First-principles data

| Compound | Symmetry | Functional | Remark | Heat of formation [eV per atom] |
|---|---|---|---|---|
| BiAuBaSe3 | P2_1/m, monoclinic | SCAN+rVV10 | doubtful: it includes the strain energy of another functional's geometry | -0.87 |